Simulation summary

The vacancy-magnesium pair (V<sub>O</sub>–Mg<sub>Zr</sub>) in baddeleyite (zirconia) (charge -1, spin 1/2, on the O site with 3 Zr at a mean 2.09 Å, about C1 symmetry, nucleus: Mg with 6 O at 2.04 to 2.36 Å, part of the defect, 4.22 Å from the atom with the most spin) was studied in DD-PBE0 on HSE06 geometries (remark: the isotropic part lacks core polarization), where its ²⁵Mg isotropic hyperfine coupling constant equals -2.59 MHz and its axial component b of the ²⁵Mg hyperfine tensor (A<sub>∥</sub> = A<sub>iso</sub> + 2b) equals -0.36 MHz. an extra Ni atom in amorphous ZnSnO3 (Fermi level at mid-gap) was studied in HSE06 on r2SCAN geometries (remark: not checked against measurements; a learned potential made the glass), where its minimum-energy charge state q equals 2 e. the aqueous cleavage of the Ge-Ge bond of GeH3-GeH3 (a cluster model of germanium) by OH⁻ with N(CH3)4⁺ (3 further explicit waters, etchant at 1 mol/L, its parts already together, direct path with no adduct) was studied in ωB97M-V/SMD//B3LYP-D4 (remark: this method missed its lab check; a structure keeps a stray imaginary mode; ωB97M-V's barriers for Ge and SiGe are far above those from measured etch rates), where its gas-phase electronic component of the free-energy barrier at 25 °C equals 20.1 kJ/mol, its implicit-solvent correction to the activation free energy at 25 °C equals 35.8 kJ/mol, its zero-point component ΔE<sub>ZPE</sub> of the Gibbs activation energy at 25 °C equals -5.0 kJ/mol, its thermal enthalpy correction to ΔG‡ (excluding ZPE) at 25 °C equals 0.4 kJ/mol and its ΔG‡ − ΔH‡ at 25 °C (entropic term, −TΔS‡) equals 48.4 kJ/mol. Within r2SCAN+rVV10//rev-vdW-DF2, the reaction MoO2Br2* → MoO2Br* + Br* on Mo(110) precovered with 10.7 CO per nm² (1.12 nm² cell) (remark: the same calculation in rev-vdW-DF2 missed its lab check on clean surfaces' barriers; the saddle has no imaginary mode on a rigid slab) is found to have a transition-state energy relative to that on the clean surface, both referenced to the gas phase of 4.29 eV. Within B3LYP-D4/C-PCM, the intermediate in the aqueous oxidation of the Si-Si bond of Si(OH)3-Si(OH)3 (a cluster model of silicon) by peracetic acid (3 further explicit waters, etchant at 1 mol/L, multistep oxidation; at this point: adduct) is found to have a Si–Si distance to the leaving group of 2.369 Å. Within HSE06, an O atom (bonded to 4 Hf at 2.11 to 2.32 Å; 2.5 Å from the defect's centre; 2.5 Å into the monoclinic HfO2 from the interface) at an O vacancy (charge 0; 3.5 Å into the monoclinic HfO2 from the interface) in a stack of monoclinic HfO<sub>2</sub>(001) slab supported on non-crystalline SiO<sub>2</sub> (remark: one small model of the interface) is found to have a ground-state O partial charge from intrinsic atomic orbitals of -0.80 e. Within RPBE//rev-vdW-DF2, the reaction Ru(hfac)2(CO)2* → Ru(hfac)(CO)2* + hfac* on Ru(0001) precovered with 15.7 Zn per nm² (1.59 nm² cell, hfac: hexafluoroacetylacetonate) (remark: DFT didn't follow the whole path) is found to have a TS energy vs. gas-phase reactant of 2.25 eV. Within PBEsol ΔSCF on r2SCAN+rVV10 geometries, a C atom (bonded to 3 C; 3.0 Å above the adsorbate-free surface's top heavy atom) of intact adsorbed Mg(EtCp)2 on hydroxylated α-Al2O3(0001), with 15.3 bridging OH per nm² (coverage 0.73 per nm²) (remark: its lab check passed, but had no case like this; partly dissociated, with a bond stretched by over 18%) is found to have a binding energy E<sub>b</sub> of the carbon 1s level with respect to the vacuum level of the surface without adsorbates (calibrated to one measured line) of 287.15 eV. Ta→Ni substitution (Ta in place of Ni) at the Σ3 (111)[1-10] symmetric tilt GB in CsCl-structure NiAl (area per solute atom of 0.57 nm²) was studied in PBEsol (remark: not checked against measurements; the fracture surfaces are metastable), where its Rice-Wang change in work of separation per solute atom, solute at its most stable site on either fracture surface (negative if embrittling) equals -0.77 eV. Within r2SCAN+rVV10, HfO<sub>2</sub> + 9.38 at.% Ga + 9.38 at.% V (cation basis), orthorhombic Pbca, antipolar (unstressed, disorder represented by a single Hf<sub>26</sub>Ga<sub>3</sub>V<sub>3</sub>O<sub>64</sub> quasirandom cell) is found to have a mean net Bader charge of Ga of 2.02 e, a mean net Bader charge of Hf of 2.73 e, a mean net Bader charge of V of 2.33 e and a mean net Bader charge of O of -1.31 e. Within rev-vdW-DF2, the band of the umbrella of CH3 bonded to Si (3 modes per cell) at the reacting site after the step O-H* + SiMe3(NMe2) → O-SiMe3* + HNMe2 on Si0.5Ge0.5(100), with OH on each dimer's Si and H on its Ge, on alternate sides of the row (1.2 nm² cell) (remark: not checked against measurements; one random arrangement of the alloy; the product may have lower forms) is found to have an I<sub>IR</sub> per cell (E ⊥ surface) of 28 km/mol. B on Si's site with added H near the interface of pseudomorphic Si0.75Ge0.25 on Si(001) (3.4 Å from interface 1 on the Si side) was studied in r2SCAN (remark: one site in one model; not checked against measurements), where its passivation energy referenced to molecular H<sub>2</sub> (negative = exothermic, E<sub>F</sub> at mid-gap of Si<sub>0.75</sub>Ge<sub>0.25</sub>) equals 0.74 eV. Within r2SCAN on r2SCAN+rVV10 geometries, a surface Ni atom (bonded to 6 Si, and to Ru of the adsorbate; 1.3 Å below the adsorbate-free surface's top heavy atom) beside intact adsorbed RuCp2 on bare Pnma-NiSi(010) (shortest cell edge along b) (adsorbed at an areal density of 0.89/nm²) (remark: the thin slab distorts; the surface is metastable, as it has a lower form; partly dissociated, with a bond stretched by over 18%) is found to have a Ni Bader charge (ground state) of -0.43 e and a Bader charge on core-ionised Ni, counting the hole's positive charge of -0.04 e. The recoil ejection of WO from the surface of W(110), with half a layer of O in threefold hollows (2×1) (kick along the outward normal to the group WO as a whole with ligands that it shared with its neighbours, which has 10 W-W and 2 O-W bonds to the surface and whose W lies 1.20 Å below the highest atom, 1.13 nm² cell at 0 K, one trajectory after a recoil of 10.74 eV) was studied in r2SCAN molecular dynamics, where its potential energy change at 202.41 fs equals 9.42 eV, its potential energy change at 268.41 fs equals 9.35 eV and its potential energy change at 349.4 fs equals 9.72 eV. An O atom (bonded to 3 In and 1 Ga; 2.38 Å from the defect) at interstitial H (charge -1; as H on metal; nearest metals In at 1.9 Å, In at 2.0 Å, In at 2.3 Å, Ga at 3.2 Å and In at 3.3 Å) in amorphous In-Ga oxide (In:Ga = 2:1) was studied in r2SCAN (remark: not checked against measurements; a learned potential made the glass; usually not the lowest form at this charge; without the cell's charged background, about 0.2 eV higher per unit of positive charge; with the core hole its sign may differ), where its initial-state O 1s core-level shift (CLS) from the mean O binding energy in the defect-free film equals 0.14 eV and its initial-state O 1s core-level binding energy shift relative to the same atom in the defect-free structure equals -0.67 eV. Within a collision-limit estimate on ωB97M-V//PBE0-D3(BJ), the gas-phase reaction Os(CO)4 → Os(CO)3 + CO (remark: not checked against measurements) is found to have an upper limit of log10 k∞ (k∞ in s⁻¹) at 200 °C of -3.2, an upper limit of log10 k∞ (k∞ in s⁻¹) at 300 °C of 0.6 and an upper limit of log10 k∞ (k∞ in s⁻¹) at 400 °C of 3.2.